Task: estimate the HSE06 hybrid DFT result for Rb2NaRhH6 (P-3m1).
Answer: G_VRH 8.55 GPa, isotropic Young's modulus in the Voigt–Reuss–Hill (VRH) scheme 21.08 GPa, second-order elastic constant C11 29.02 GPa, second-order elastic constant C12 8.66 GPa, second-order elastic constant C13 -0.92 GPa and second-order elastic constant C33 47.10 GPa

Task: estimate the WC result for InN (F-43m) (+1% uniaxial strain along [110]).
Answer: E(ε) − E(0) 0.646 meV atom⁻¹ and applied uniaxial stress (σ > 0 for tension) 1.296 GPa

Task: estimate the GFN1-xTB (tight binding) result for SiC (C2/m) (uniaxial ε_[100] = -3.6%, ε⊥ = 0).
Answer: lowest optical phonon frequency at Γ (imaginary shown as negative) 204.2 cm⁻¹

Q: What does r2SCAN meta-GGA give for CaPb4Se4S (I4/m)?
A: The direction-averaged optical dielectric constant is 12.61 and the mean long-wavelength refractive index is 3.550.